DFT-r2SCAN predicts that Pd2Ca5 [C2/c, #15] has an elastic constant C44 of 20.1 GPa, an elastic constant C55 of 20.5 GPa, an elastic constant C66 of 11.4 GPa, an elastic constant C15 of -0.2 GPa, an elastic constant C25 of -2.6 GPa and an elastic constant C35 of -1.8 GPa.
DFT-r2SCAN gives Sr2Ir2Al [Immm] an elastic constant C11 of 145 GPa, an elastic constant C12 of 84.9 GPa, an elastic constant C13 of 43.1 GPa, an elastic constant C22 of 173 GPa, an elastic constant C23 of 51.7 GPa and an elastic constant C33 of 114 GPa.
DFT-r2SCAN gives ZnGa2Se2S2 [C2] an elastic constant C44 of 41.6 GPa, an elastic constant C55 of 18.7 GPa, an elastic constant C66 of 40.1 GPa, an elastic constant C15 of -1.4 GPa, an elastic constant C25 of -0.2 GPa and an elastic constant C35 of 0.5 GPa.
DFT-r2SCAN predicts that Ba4OF6 [P42/nmc] has an elastic constant C11 of 84.0 GPa, an elastic constant C12 of 39.7 GPa, an elastic constant C13 of 45.5 GPa, an elastic constant C33 of 80.2 GPa, an elastic constant C44 of 23.6 GPa and an elastic constant C66 of 18.4 GPa.
DFT-r2SCAN predicts that InAuBa6 [R-3, #148] has an elastic constant C11 of 18.8 GPa, an elastic constant C12 of 7.5 GPa, an elastic constant C13 of 8.0 GPa, an elastic constant C33 of 18.3 GPa, an elastic constant C44 of 6.0 GPa and an elastic constant C14 of -0.5 GPa.
DFT-r2SCAN predicts that nordenskiöldine (CaSnB2O6) has an elastic constant C15 of 12.3 GPa.
DFT-r2SCAN gives Cr5HfP3 [P21/m, #11] an elastic constant C44 of 100 GPa, an elastic constant C55 of 94.8 GPa, an elastic constant C66 of 84.9 GPa, an elastic constant C15 of 1.6 GPa, an elastic constant C25 of 1.1 GPa and an elastic constant C35 of -1.4 GPa.
DFT-r2SCAN predicts that Al5Pt3Si [C2/c, #15] has an elastic constant C11 of 201 GPa, an elastic constant C12 of 129 GPa, an elastic constant C13 of 118 GPa, an elastic constant C22 of 195 GPa, an elastic constant C23 of 126 GPa and an elastic constant C33 of 207 GPa.
DFT-r2SCAN predicts that VB3 [C2/m, #12] has an elastic constant C44 of 284 GPa, an elastic constant C55 of 277 GPa, an elastic constant C66 of 283 GPa, an elastic constant C15 of -84.8 GPa, an elastic constant C25 of 27.9 GPa and an elastic constant C35 of -60.1 GPa.
r²SCAN+rVV10 predicts that BiSbF8 [P21/m] has an elastic constant C46 of -1.0 GPa.
DFT-r2SCAN predicts that ordered Hf0.5Ti0.5C [P4/mmm, #123] has an elastic constant C11 of 500 GPa, an elastic constant C12 of 127 GPa, an elastic constant C13 of 112 GPa, an elastic constant C33 of 526 GPa, an elastic constant C44 of 183 GPa and an elastic constant C66 of 195 GPa.
DFT-r2SCAN predicts that Pd2Pt3Zn4 [P-3m1] has an elastic constant C11 of 283 GPa, an elastic constant C12 of 157 GPa, an elastic constant C13 of 123 GPa, an elastic constant C33 of 279 GPa, an elastic constant C44 of 50.0 GPa and an elastic constant C14 of 34.7 GPa.